Within r2SCAN+rVV10, BaCu2GeSe4 (P3121) is found to have a formation enthalpy of -0.84 eV/atom. high-temperature clinoenstatite (MgSiO3) (C2/c) was studied in r2SCAN meta-GGA, where its formation enthalpy equals -3.07 eV/atom. When MgSiO3 (I) is measured, the formation enthalpy is -1548.9 kJ/mol (298.15 K, HF solution calorimetry). Mn7Ge (I4mm) was studied in r2SCAN meta-GGA, where its formation enthalpy equals -0.02 eV/atom. FeSn(BO3)2 (R-3) was studied in r2SCAN+U, where its formation enthalpy equals -2.26 eV/atom. Within r2SCAN+rVV10, Sn2Sb2Se5 (Pnma) is found to have a formation enthalpy of -0.35 eV/atom. Measurements on Sn2Sb2Se5 (phase not stated) find a formation enthalpy of -338.6 kJ/mol (298 K, EMF). Within r2SCAN meta-GGA, LuAlO3 (Pnma) is found to have a formation enthalpy of -3.61 eV/atom. Within HSE06 hybrid DFT, Ni2V4O9 (Cc) is found to have a formation enthalpy of -2.34 eV/atom. Within r2SCAN meta-GGA, MgGaF5 (C2/c) is found to have a formation enthalpy of -3.24 eV/atom. Within r2SCAN meta-GGA, Zr7N8 (P-1) is found to have a formation enthalpy of -1.89 eV/atom. Y2Cu2Ge3 (Cmcm) was studied in r2SCAN meta-GGA, where its formation enthalpy equals -0.68 eV/atom. Within r2SCAN meta-GGA, TiS2 (titanium disulfide) (P-3m1) is found to have a formation enthalpy of -1.50 eV/atom. When it is measured, the formation enthalpy is -97.3 kcal/mol (α, 298 K). Ta4C3 (R3m) was studied in r2SCAN+rVV10, where its formation enthalpy equals -0.68 eV/atom. Within r2SCAN meta-GGA, FeRh4Ge2 (I4/mmm) is found to have a formation enthalpy of -0.31 eV/atom. Within r2SCAN meta-GGA, Ta2Mn3Ge (P63/mmc) is found to have a formation enthalpy of -0.22 eV/atom. YAgTe2 (P-421m) was studied in r2SCAN meta-GGA, where its formation enthalpy equals -1.09 eV/atom. Within HSE06 hybrid DFT, Ba3SnO5 (I4/mcm) is found to have a formation enthalpy of -2.33 eV/atom. Within HSEsol, MgHgTe2 (R3m) is found to have a formation enthalpy of -0.63 eV/atom. AgGeAsSe (R3m) was studied in r2SCAN meta-GGA, where its formation enthalpy equals -0.08 eV/atom. Within r2SCAN meta-GGA, ZrOsP (Pnma) is found to have a formation enthalpy of -1.03 eV/atom. NaCaSc3Te6 (C2) was studied in r2SCAN+rVV10, where its formation enthalpy equals -1.51 eV/atom. Within r2SCAN meta-GGA, Zr3Zn (I4/mmm) is found to have a formation enthalpy of -0.12 eV/atom. Within HSE06 hybrid DFT, Al27As26N (P1) is found to have a formation enthalpy of -0.61 eV/atom. Within HSE06 hybrid DFT, KTP-type KSnO(AsO4) is found to have a formation enthalpy of -1.65 eV/atom. Mn2Co3Si (P63/mmc) was studied in r2SCAN meta-GGA, where its formation enthalpy equals -0.27 eV/atom. CdZnSn2As4 (I-4) was studied in r2SCAN+rVV10, where its formation enthalpy equals -0.21 eV/atom. NdRh2GeSi (P4/mmm) was studied in r2SCAN meta-GGA, where its formation enthalpy equals -1.06 eV/atom. MgCd2Zn2S5 (I-4m2) was studied in r2SCAN meta-GGA, where its formation enthalpy equals -1.03 eV/atom. BiSiSe3 (P-31m) was studied in HSE06+D3, where its formation enthalpy equals -0.46 eV/atom. Within GGA-PBEsol, LuPt2Si (Pnma) is found to have a formation enthalpy of -1.19 eV/atom. Within r2SCAN meta-GGA, USn3 (Pm-3m) is found to have a formation enthalpy of -0.25 eV/atom. In experiments on USn3 (Pm-3m), the formation enthalpy is -96.6 kJ/mol, or -0.25 eV/atom (298 K). Sc4Te4Se (C2/m) was studied in r2SCAN meta-GGA, where its formation enthalpy equals -1.51 eV/atom. Within HSE06+D3, Ag2CdSiTe3Se (Cm) is found to have a formation enthalpy of -0.23 eV/atom.